DFT results

With r2SCAN+rVV10, we obtain for a surface O atom (bonded to 2 Hf, and to Si of the adsorbate; 0.4 Å below the adsorbate-free surface's top heavy atom) beside intact adsorbed SiF4 on (001) facet of monoclinic-phase HfO<sub>2</sub>, fluorinated to 7.6 bridging F per nm² (surface concentration Γ = 0.95 nm⁻²) (remark: one of several forms of this termination; the surface is metastable, as it has a lower form; at best metastable, as a reacted form is lower) an interatomic distance between bonded O and Hf atoms of 2.08 Å and a r(O_surf–Si_ads) of 1.66 Å.